First-principles data

* Pt₂Si (I4/mmm): DFT-r2SCAN theoretical density 14.99 g/cm3, signed distance to the hull of all other phases (positive above) -73 meV per atom, cohesive energy Ec 6.11 eV/atom, total density of states (TDOS) at EF 0.23 per eV per atom [experiment: density 15.196 g/cm³ (α, ZrH2 type, at 34 at.% Si, X-ray density)]
* Au₃₂N (Pm-3m), nonmagnetic calculation: DFT-r2SCAN theoretical density 18.31 g/cm3, cohesive energy Ec 3.33 eV/atom, total density of states (TDOS) at EF 0.309 per eV per atom
* La₂Sn₂O₇ (Fd-3m): r2SCAN+rVV10 theoretical density 6.80 g/cm3, signed distance to the hull of all other phases (positive above) -120 meV per atom, cohesive energy Ec 6.10 eV/atom
* PtSb₇Te₁₆F₄₈ (P1): r2SCAN+rVV10 theoretical density 5.16 g/cm3, signed distance to the hull of all other phases (positive above) 135 meV per atom, cohesive energy Ec 3.43 eV/atom, total density of states (TDOS) at EF 0.13 per eV per atom
* thortveitite (Sc₂Si₂O₇): DFT-r2SCAN theoretical density 3.39 g/cm3, signed distance to the hull of all other phases (positive above) -31 meV per atom, cohesive energy Ec 6.81 eV/atom [experiment: density 3.39 g/cm³]
* SrIr2Si2 (I4/mmm): DFT-r2SCAN theoretical density 9.84 g/cm3, signed distance to the hull of all other phases (positive above) -122 meV per atom, cohesive energy Ec 6.03 eV/atom, total density of states (TDOS) at EF 0.24 per eV per atom
* NaNb₆Se₈ (P-3): DFT-r2SCAN theoretical density 6.53 g/cm3, signed distance to the hull of all other phases (positive above) 11 meV per atom, cohesive energy Ec 5.03 eV/atom, total density of states (TDOS) at EF 0.16 per eV per atom
* CuGePSe (Pca2₁): DFT-r2SCAN theoretical density 5.04 g/cm3, signed distance to the hull of all other phases (positive above) 4 meV per atom, cohesive energy Ec 3.64 eV/atom
* CaNi₃Sb₂ (C2/m): DFT-r2SCAN theoretical density 7.19 g/cm3, signed distance to the hull of all other phases (positive above) 19 meV per atom, cohesive energy Ec 3.96 eV/atom, total density of states (TDOS) at EF 0.56 per eV per atom
* ScInS₃ (I4₁/amd): r2SCAN+rVV10 theoretical density 3.68 g/cm3, signed distance to the hull of all other phases (positive above) 33 meV per atom, cohesive energy Ec 4.66 eV/atom
* AuScS₂ (R-3m): DFT-r2SCAN theoretical density 5.59 g/cm3, signed distance to the hull of all other phases (positive above) 24 meV per atom, cohesive energy Ec 4.73 eV/atom
* Li₂Y₂B₂TeO₁₀ (P2₁/c): DFT-r2SCAN theoretical density 4.32 g/cm3, signed distance to the hull of all other phases (positive above) 39 meV per atom, cohesive energy Ec 5.86 eV/atom
* Ce2FeRu3 (R-3m): r2SCAN+rVV10 theoretical density 10.25 g/cm3, signed distance to the hull of all other phases (positive above) 41 meV per atom, cohesive energy Ec 5.88 eV/atom, total density of states (TDOS) at EF 0.84 per eV per atom
* Mg₄In₂N (I4₁/amd): DFT-r2SCAN theoretical density 4.48 g/cm3, signed distance to the hull of all other phases (positive above) 16 meV per atom, cohesive energy Ec 2.75 eV/atom, total density of states (TDOS) at EF 0.13 per eV per atom
* anti-ThCr2Si2-type Ce₂BiO₂ (I4/mmm): r2SCAN+rVV10 theoretical density 8.06 g/cm3, signed distance to the hull of all other phases (positive above) -55 meV per atom, cohesive energy Ec 6.28 eV/atom, total density of states (TDOS) at EF 0.47 per eV per atom
* Ba4Ag3In (Pm): DFT-r2SCAN theoretical density 5.48 g/cm3, signed distance to the hull of all other phases (positive above) 22 meV per atom, cohesive energy Ec 2.72 eV/atom, total density of states (TDOS) at EF 0.64 per eV per atom
* Y₄CuS₃ (Cmmm): DFT-r2SCAN theoretical density 4.93 g/cm3, signed distance to the hull of all other phases (positive above) 35 meV per atom, cohesive energy Ec 5.40 eV/atom, total density of states (TDOS) at EF 0.63 per eV per atom
* AlGePo (R-3m): r2SCAN+D4 theoretical density 5.73 g/cm3, signed distance to the hull of all other phases (positive above) -14 meV per atom
* Lu₂V₂O₇ (P-1): r2SCAN+U theoretical density 6.10 g/cm3, signed distance to the hull of all other phases (positive above) 58 meV per atom
* Ba2Pd9Sb3 (C2/c): DFT-PBEsol theoretical density 9.72 g/cm3, signed distance to the hull of all other phases (positive above) 18 meV per atom, total density of states (TDOS) at EF 0.52 per eV per atom
* Mn₂CrSbO₆ (P2₁/c): r2SCAN+U theoretical density 5.92 g/cm3, signed distance to the hull of all other phases (positive above) 31 meV per atom
* ZnIn2GeP4 (I-42m): DFT-r2SCAN theoretical density 4.49 g/cm3, signed distance to the hull of all other phases (positive above) 30 meV per atom, cohesive energy Ec 3.27 eV/atom
* alpha-quartz-type GaAsO4 (P3121): DFT-r2SCAN theoretical density 4.19 g/cm3, cohesive energy Ec 4.50 eV/atom [experiment: density 4.2 g/cm³ (hexagonal, calculated from X-ray cell)]
* Hf₃₂C₃₁ (Pm-3m), nonmagnetic calculation: DFT-r2SCAN theoretical density 12.64 g/cm3, cohesive energy Ec 8.10 eV/atom, total density of states (TDOS) at EF 0.123 per eV per atom